single manganese adatom on suspended monolayer ZrS$_2$ (1T polytype) without defects was studied in r²SCAN+rVV10 (remark: not checked against measurements), where its energy barrier for passing through the monolayer from the landing site equals 2.89 eV. Within r²SCAN+rVV10, an isolated Ti atom on suspended defect-free single-layer h-BN, strained 2% biaxially in tension (remark: not checked against measurements; assumes that the spin changes freely) is found to have an energy barrier for passing through the monolayer from the landing site of 4.90 eV. Within r²SCAN+rVV10, single chromium adatom on suspended monolayer TiS$_2$ (1T polytype) without defects (remark: not checked against measurements; assumes that the spin changes freely) is found to have an energy barrier for passing through the monolayer from the landing site of 2.22 eV. one Sb atom on free-standing pristine graphene was studied in rev-vdW-DF2 on r²SCAN+rVV10 geometries (remark: not checked against measurements; assumes that the spin changes freely), where its energy barrier for passing through the monolayer from the landing site equals 11.15 eV. one Cr atom on free-standing monolayer 1H-MoS2 with O in place of both S atoms of one column was studied in HSE06+rVV10 on r²SCAN+rVV10 geometries (remark: not checked against measurements; the path crosses beside the opening; assumes that the spin changes freely), where its energy barrier for passing through the monolayer from the landing site equals 3.51 eV. one Ru atom on free-standing monolayer 1H-MoTe2 with O in place of one Te of the upper face was studied in HSE06+rVV10 on r²SCAN+rVV10 geometries (remark: not checked against measurements; a trap on the path costs more to leave; from below, a trap on the path costs more to leave; assumes that the spin changes freely), where its penetration barrier from above, relative to the landing site equals 1.57 eV and its ΔE‡ for upward passage through the sheet, relative to the landing site on the lower face equals 0.40 eV. Within r²SCAN+rVV10, one Ta atom on suspended single-layer 1H-WSe$_2$ with a vacancy cluster of one W plus its six nearest-neighbour Se atoms (remark: not checked against measurements; may not be converged; the empty opening is metastable; leaving the opening costs more) is found to have an energy barrier for passing through the monolayer from the landing site of 0.74 eV. Within HSE06+rVV10 on r²SCAN+rVV10 geometries, Ir single atom + 2 V_Se2 (adjacent columns) in free-standing 1H-WSe$_2$ monolayer (remark: not checked against measurements; the top is a crossing of two electronic states; assumes that the spin changes freely; leaving the opening costs more) is found to have an energy barrier for passing through the monolayer from the landing site of 0.11 eV and a ΔE‡ for passage through the sheet from the most stable site of 0.37 eV. Sr single atom on freestanding graphene with a one-hexagon pore whose 6 edge atoms are singly passivated by H was studied in RPBE on r²SCAN+rVV10 geometries (remark: not checked against measurements; assumes that the spin changes freely), where its energy barrier for passing through the monolayer from the landing site equals 1.62 eV. Within RPBE on r²SCAN+rVV10 geometries, isolated Mo atom on defective free-standing ML 1T-HfS$_2$ (one V_S, upper S sublayer) (remark: not checked against measurements; assumes that the spin changes freely) is found to have a penetration barrier from above, relative to the landing site of 2.28 eV and a ΔE‡ for upward passage through the sheet, relative to the landing site on the lower face of 2.50 eV. Within r²SCAN+rVV10, one Ni atom on free-standing monolayer h-BN with a single B vacancy, at 6% biaxial tension (remark: not checked against measurements; the top is a crossing of two electronic states; leaving the opening costs more) is found to have an energy barrier for passing through the monolayer from the landing site of 0.05 eV. one Se atom on free-standing monolayer h-BN with a divacancy was studied in r²SCAN+rVV10 (remark: r2SCAN+rVV10 missed the one such barrier measured; bonds of the sheet break open; only between two bound sites, not for getting free; leaving the opening costs more), where its energy barrier for passing through the sheet from the landing site equals 0.38 eV.